First-principles data

Q: What does PBEsol on rescaled r2SCAN geometries give for the Ti_Al-O_i pair in Al<sub>2</sub>Cu (space group #140) (θ phase structure, 96-site supercell, 3.96 Å apart, sharing no host neighbours, O beside 4 Al) (remark: not checked against measurements; the interaction reaches far, so further shells and periodic images may matter)?
A: The binding energy E<sub>b</sub> (positive values indicate an attractive interaction) is -0.153 eV.

Task: estimate the rev-vdW-DF2 result for CCCHCHCHCC* → CHCHCC* + CHCC* on Mo(110) (remark: not checked against measurements).
Answer: reaction energy with each species adsorbed separately -0.12 eV

Task: estimate the r2SCAN result for L10 GaTi (remark: not checked against measurements).
Answer: electron-phonon interaction constant lambda 0.339, λ<sub>tr</sub> along the a axis 0.322, transport electron-phonon coupling strength λ<sub>tr</sub> for current along c 0.551 and logarithmic mean phonon energy, ω<sub>log</sub> 20.7 meV

Task: estimate the PBEsol ΔSCF on r2SCAN geometries result for a Ti atom (bonded to 3 N at 2.07 to 2.10 Å and 2 O at 2.15 to 2.37 Å; 2.1 Å from the defect's centre; in the electrode's outer plane that the polarization points away from) at an O vacancy (1.3 Å outside the electrode's outer plane that the polarization points away from) in a stack of orthorhombic-phase Hf<sub>0.5</sub>Zr<sub>0.5</sub>O<sub>2</sub> with TiN(111) top and bottom electrodes and 5.6 O atoms added per nm² (remark: atoms' shifts narrowly missed their lab check; one small model of the interface; the oxide has a head-to-head domain wall).
Answer: ΔBE (Ti 2p, same atom, with defect minus without) -0.26 eV, Ti 2p chemical shift due to initial-state effects, relative to the same atom in the defect-free system -0.29 eV and Ti 2p chemical shift due to final-state effects, relative to the same atom in the defect-free system 0.03 eV

Q: What does r2SCAN-D4/SMD//B3LYP-D4 give for the aqueous reaction H2O2 + SiH(SiH3)3 → H2O + Si(OH)(SiH3)3 (undissociated molecules at 1 mol/L in pure water, no explicit solvent) (remark: checked against only a few measurements)?
A: The reaction free energy at 25 °C is -387.7 kJ/mol.

Task: estimate the rev-vdW-DF2 result for CH<sub>3</sub>C(C)C(C)CH* + O* → CH<sub>2</sub>C(C)C(C)CH* + OH* on Ru(10-11) (remark: this method missed its lab check; the barrier may be too low, as DFT didn't follow the whole path).
Answer: transition-state energy relative to the separately adsorbed reactants 1.26 eV

Q: What does r2SCAN on HSE06 geometries give for N on C's site next to O on C's site in 4H-SiC (space group P63mc) (4H polytype, charge 0, spin 1/2, on the hexagonal site of C and the quasi-cubic site of C, about Cs symmetry, nucleus: Si with 4 C at 1.87 to 1.90 Å, 3.1 Å from the atom with the most spin, mean of 2 alike) (remark: this charge is never the stable one; the isotropic part lacks core polarization)?
A: The ²⁹Si Fermi contact term is -39.6 MHz and the ²⁹Si anisotropic HFCC A<sub>aniso</sub> (A∥ = A<sub>iso</sub> + 2A_aniso) is -0.70 MHz.

Task: estimate the PBEsol result for the Σ5 (310)[001] symmetric tilt grain boundary in bcc Fe (remark: the same calculation in r2SCAN missed its lab check).
Answer: grain boundary energy 1.874 J m⁻²

Task: estimate the HSE06 ΔSCF on r2SCAN+rVV10 geometries result for an N atom (in C9H24HfN3; bonded to 2 C and Hf) of the adsorbed product of the step Hf(NEtMe)4 → Hf(NEtMe)3* + NEtMe* on bare Ge(100), with buckled dimers (p(2×2)) (coverage 0.78 per nm²) (remark: not checked against measurements; the product may have lower forms).
Answer: nitrogen 1s core-level shift (CLS) from the N site with 2 C and one Hf as nearest neighbours in an isolated Hf(NEtMe)4 molecule 0.25 eV

Task: estimate the PBE0-D3(BJ) result for gaseous LaCp2(NHtBu).
Answer: permanent electric dipole moment 1.25 D, HOMO energy level -5.98 eV, calculated ε<sub>LUMO</sub> − ε<sub>HOMO</sub> 4.75 eV, zero-point vibrational energy (ZPVE) 795.9 kJ/mol, absolute entropy at 298 K (standard state) 576 J/(mol K) and strongest IR band position (harmonic) 782 cm⁻¹

Task: estimate the r2SCAN result for amorphous indium gallium zinc oxide (In:Ga:Zn = 4:2:3 in atomic ratio) with interstitial hydrogen (q = +1, hydroxyl site: O coordinated by Zn (2.00 Å), In (2.13 Å), In (2.22 Å), next O 1.51 Å away from H) (remark: a learned potential made the glass; this method's wavenumbers just missed their lab check).
Answer: calculated harmonic O-H stretch frequency 2514 cm⁻¹, d(O–H) 1.026 Å and q<sub>Bader</sub>(H) 0.63 e

Task: estimate the LDA result for wurtzite-type Al<sub>0.67</sub>Sc<sub>0.33</sub>N with boron substituted on 16.7% of the cation sites (film orientation (0001), -1% biaxial strain, Al<sub>24</sub>Sc<sub>16</sub>B<sub>8</sub>N<sub>48</sub> simulation cell, one quasi-random structure) (remark: the same calculation in r2SCAN+rVV10 missed its lab check).
Answer: electromechanical coupling coefficient k_t² 16.7 %

Task: estimate the rev-vdW-DF2 result for an interstitial oxygen impurity just beneath the (110) face of niobium (O areal density 1.6 nm⁻², energetically preferred site between 2.15 and 4.3 Å deep).
Answer: O height above the topmost atoms of the clean surface -3.37 Å, shortest d(O–Nb) 2.04 Å and Bader charge of the oxygen atom -1.34 e

Q: What does B3LYP-D4/C-PCM with 12 explicit outer waters give for aqueous [Co(OH)2(H2O)4]⁺ (octahedral, singlet)?
A: The Co–O(H) bond length (avg.) is 1.886 Å, the mean cobalt–oxygen distance for inner-sphere water ligands is 1.952 Å, the avg. no. of H-bonds donated to outer H₂O is 9 and the average number of hydrogen bonds accepted from outer-sphere water molecules is 5.

Task: estimate the ωB97M-V/SMD//B3LYP-D4 result for the aqueous cleavage of the Si-Ge bond of SiH-Ge at a corner of a ten-atom cage cut from silicon and capped with H, as on a (111) face, with Si elsewhere (a cluster model of SiGe) by OH⁻ (3 additional explicit water molecules, 1 M etchant, direct pathway without adduct formation) (remark: this method missed its lab check; the change with temperature is unreliable; ωB97M-V's barriers for Ge and SiGe are far above those from measured etch rates).
Answer: effective activation Gibbs energy at 80 °C (maximum rise above the lowest preceding minimum, reactants included) 62.9 kJ/mol and log₁₀(k<sub>TST</sub>/s⁻¹) per bond (80 °C, [etchant] = 1 M) 3.6

Task: estimate the rev-vdW-DF2 result for an antiparallel bilayer of CdI2-type PbCl2 on InSe sliding from AbbA BaC to AbbA CbA stacking (stacking written from the bottom layer up, anion sites capitalized, lattice mismatch fully accommodated by strain) (remark: not checked against measurements; sensitive to the choice of valence shells).
Answer: interlayer binding energy (in AbbA CbA stacking) 12.49 meV/Å², sliding barrier (out of AbbA CbA stacking) 18.50 meV per unit cell, sliding barrier per area (out of AbbA CbA stacking) 1.270 meV/Å², sliding barrier (out of AbbA BaC stacking) 17.66 meV per unit cell and peak interlayer shear stress (out of AbbA CbA stacking) 278 MPa

Task: estimate the harmonic transition-state theory on optB88-vdW//rev-vdW-DF2 result for loss of one H atom from adsorbed SiH<sub>2</sub>Br to the surface, forming SiHBr* and H*, on Si-terminated WSi<sub>2</sub>(112) in the tetragonal phase (remark: the same calculation in rev-vdW-DF2 missed its lab check on barriers; the surface itself rearranges).
Answer: log10 of the forward rate coefficient in s⁻¹ at 200 °C 6.6, log10 of the forward rate coefficient in s⁻¹ at 300 °C 7.5, log10 of the forward rate coefficient in s⁻¹ at 400 °C 8.2 and log10 of the reverse rate constant in s⁻¹ at 300 °C, per site at unit coverages 4.9

Q: What does PBE0-D3(BJ)/SMD//B3LYP-D4 give for aqueous Si–O bond cleavage by H2O, assisted by H<sub>3</sub>PO<sub>4</sub>, in the low-k organosilicate model cluster Si(CH<sub>3</sub>)(OH)<sub>2</sub>-OSiH<sub>3</sub> (explicit solvation by 3 further H2O, 1 mol dm⁻³ etchant, by an associative mechanism) (remark: this method missed its lab check)?
A: The effective activation Gibbs energy at 25 °C (maximum rise above the lowest preceding minimum, reactants included) is 92.6 kJ/mol and the log₁₀(k<sub>TST</sub>/s⁻¹) per bond (25 °C, [etchant] = 1 M) is -3.4.

Q: What does r2SCAN ΔSCF give for F on O's site in rutile TiO2 (space group P42/mnm) (charge +1, atom: Ti with 5 O at 1.84 to 1.94 Å and 1 F at 2.11 Å, 2.1 Å from the defect) (remark: such values missed their lab check, which had only other elements)?
A: The Ti 2p core-electron binding energy shift (ΔCEBE) relative to the pristine lattice is -0.05 eV, the initial-state component of the titanium 2p XPS chemical shift, referenced to the defect-free host is -0.10 eV and the screening contribution to the Ti 2p binding-energy shift with respect to the pristine crystal is 0.05 eV.

Task: estimate the ωB97M-V/SMD//B3LYP-D4 result for the solution-phase oxidation by HO<sub>2</sub>⁻ of the Si–Si linkage in SiH(OH)<sub>2</sub>–SiH<sub>3</sub> (a cluster mimicking silicon, with water as solvent) (1 M etchant, +3 explicit H2O, multi-step oxidation) (remark: this method missed its lab check).
Answer: E<sub>elec</sub>(RC) rel. to isolated reactants -76.0 kJ/mol, electronic energy of transition state 1 (silicon–oxygen bond formation) referenced to the infinitely separated reactants -58.0 kJ/mol, ΔE<sub>elec</sub> of the intermediate (adduct) vs. separated reactants -72.7 kJ/mol, electronic energy of the second transition state relative to the separated reactants (Si-O forms, Si-Si breaks, O-O breaks and H transfer) -46.5 kJ/mol and electronic energy of the exit-channel complex relative to the separated-reactant asymptote -628.5 kJ/mol

Task: estimate the optB86b-vdW result for a parallel bilayer of H-MoTe2 midway between AbA BcB and AbA CaC stacking (under +1% biaxial strain, stacking listed bottom to top, anions in uppercase) (remark: not checked against measurements; sensitive to the choice of valence shells).
Answer: relative energy with respect to AbA BcB stacking 23.38 meV per unit cell and perpendicular distance between facing atomic planes of neighbouring layers 3.573 Å

Q: What does rev-vdW-DF2 give for solid Ta(tBu-amd)2(NtBu)F (molecular crystal, P21/c, Z = 4 (primitive cell), ordered model of the disordered structure)?
A: The density ρ is 1.436 g cm⁻³ and the lattice constant along the unique axis is 10.117 Å.

Q: What does HSE06 give for N-site S in beta-Si<sub>3</sub>N<sub>4</sub> (charge -2, spin 1/2, on the N site with 3 Si at a mean 1.74 Å, about C1 symmetry, nucleus: N with 3 Si at 1.71 to 1.80 Å, 1.8 Å from the atom with the most spin) (remark: this charge is never the stable one)?
A: The nitrogen-14 hyperfine interaction tensor eigenvalue closest to zero is 41.1 MHz, the intermediate-magnitude principal value of the ¹⁴N hyperfine tensor is 41.7 MHz, the largest-magnitude principal value of the ¹⁴N hyperfine tensor is 50.5 MHz and the core-polarization correction to the ¹⁴N Fermi-contact hyperfine coupling is -1.93 MHz.

Q: What does ωB97M-V/SMD//B3LYP-D4 give for the second intermediate in the aqueous cleavage of the Sb-O bond of Sb(OH)2-OSb(OH)2 (a cluster model of the native oxide of a III-V compound of Sb) by acid hydrolysis with H3O⁺ (3 further explicit waters, etchant at 1 mol/L, associative path; at this point: adduct)?
A: The Wiberg bond index of the Sb–O bond to the leaving group is 0.36, the IAO atomic charge at the Sb centre is 1.65 e and the IAO partial charge of the leaving oxygen atom is -0.83 e.

Task: estimate the transition-state theory on optB88-vdW//r2SCAN+rVV10 result for tricarbonyl(trimethylenemethane)ruthenium adsorbed on a full inhibitor layer of trimethoxy(propyl)silane (bound by Si(nPr)(OMe)3 → SiC5H13O2* + CH3O*; 1.7 per nm²), less one molecule per cell, on clean (100)-oriented TiN surface (A = 1.78 nm², P = 10 Pa) (remark: not checked against measurements; with estimated vibrations).
Answer: log10 of the equilibrium fractional coverage by the intact molecule at 250 °C, ignoring reactions -0.5

Q: What does r2SCAN give for an O atom (neighbours Ga at 1.84 Å (which has 4 O), In at 2.09 Å (6 O), In at 2.13 Å (5 O); 2.52 Å from the defect) at an O vacancy holding one H (charge +1; as H on metal; the missing O was bonded to 1 In and 2 Ga; nearest metals Ga at 1.7 Å, In at 2.2 Å, Ga at 2.4 Å, Ga at 2.7 Å and Ga at 3.5 Å) in In-Ga-O in the amorphous phase (In:Ga at. ratio 3:1) (remark: not checked against measurements; a learned potential made the glass; without the cell's charged background, about 0.2 eV higher per unit of positive charge; with the core hole its sign may differ)?
A: The O 1s BE shift (initial state only) vs. mean O BE of the defect-free film is -0.64 eV and the O 1s binding energy shift in the initial-state approximation, relative to the same atom without the defect is 0.36 eV.

Task: estimate the r2SCAN + spin-orbit coupling + Boltzmann transport with a constant relaxation time result for IrSn4 (space group Ccce) (r2SCAN structure, axes c < a < b) (remark: the same calculation in r2SCAN missed its lab check on Hall coefficients for a constant mean free path).
Answer: weak-field ordinary Hall coefficient at 295 K with the magnetic field along the a axis 1.62 ×10⁻¹⁰ m³/C, normal Hall coefficient at 295 K (low field along b, negative for n-type conduction) 7.07 ×10⁻¹⁰ m³/C, weak-field ordinary Hall constant at 295 K for a c-axis field (positive if hole-like) 1.96 ×10⁻¹⁰ m³/C and low-field ordinary Hall constant at 295 K, averaged over field directions (positive if hole-like) 3.55 ×10⁻¹⁰ m³/C

Task: estimate the rev-vdW-DF2 result for Mg_1 on clean MgO(100) (remark: the same calculation in r2SCAN+rVV10 missed its lab check on metal adatoms).
Answer: energy of adsorption from the free atom (negative for stable adsorption) -0.367 eV

Q: What does LDA give for wurtzite-type GaN with boron substituted on 16.7% of the cation sites ((0001) thin film under -2% biaxial strain, one quasirandom Ga<sub>40</sub>B<sub>8</sub>N<sub>48</sub> supercell, monodomain state) (remark: the same calculation in r2SCAN+rVV10 missed its lab check)?
A: The d<sub>33</sub>,eff of a clamped film along the film normal is -0.48 pm/V.

Q: What does transition-state theory with Eckart tunneling on ωB97M-V//ωB97X-D3(BJ) give for the gas-phase oxygen transfer Ru(tmm)(CO)2 + N2O → RuO(tmm)(CO)2 + N2 (tmm: trimethylenemethane) (remark: this method missed its lab check on rates; needs a change of spin, so may be far slower)?
A: The decadic logarithm of the fraction of reactive collisions for the singlet pathway in the infinite-pressure limit at 100 °C is -19.8, the decadic logarithm of the fraction of reactive collisions for the singlet pathway in the infinite-pressure limit at 200 °C is -16.4, the decadic logarithm of the fraction of reactive collisions for the singlet pathway in the infinite-pressure limit at 300 °C is -14.1 and the decadic logarithm of the fraction of reactive collisions for the singlet pathway in the infinite-pressure limit at 400 °C is -12.5.

Q: What does rev-vdW-DF2//r2SCAN+rVV10 give for MoCl5 adsorbed on a full inhibitor layer of (dimethylamino)trimethylsilane (bound by SiMe3(NMe2) + H* → SiC3H9* + C2H7N; 2.8 per nm²), less one molecule per cell, on Cu<sub>2</sub>O(100) with a bridging OH density of 5.6 nm⁻², as a model of the native oxide on Cu (1.43 nm² supercell) (remark: not checked against measurements)?
A: The molecular adsorption energy (negative if bound) is -1.52 eV.

Q: What does r2SCAN give for an O atom (bonded to 3 In and 1 Ga; 3.74 Å from the defect) at interstitial H (charge -1; as a hydroxyl; nearest metals Ga at 2.4 Å, Ga at 2.5 Å, Zn at 2.8 Å, Ga at 2.9 Å and Ga at 3.1 Å) in amorphous InGaZnO<sub>4</sub> (remark: not checked against measurements; a learned potential made the glass; metals trap two of the electrons, and in HSE06 such forms are almost never as stable as charge +1; without the cell's charged background, about 0.2 eV higher per unit of positive charge; with the core hole its sign may differ)?
A: The O 1s BE shift (initial state only) vs. mean O BE of the defect-free film is 0.00 eV and the O 1s binding energy shift in the initial-state approximation, relative to the same atom without the defect is 0.08 eV.